First-principles data

bond-breaking step MoO2Br2* → MoO2Br* + Br* on bromine-precovered molybdenum (110), 5.3 Br nm⁻², A = 1.12 nm² by r²SCAN+rVV10//rev-vdW-DF2 (remark: the same calculation in rev-vdW-DF2 missed its lab check on clean surfaces' barriers; the barrier may be too high, as the path starts above the reactants' lowest state; the layer rearranges into a higher form than its reference, and a lower one may exist) -> apparent activation energy relative to the gas-phase reactant -3.63 eV, ΔEa,app (covered − clean), with gas-phase reference states 2.12 eV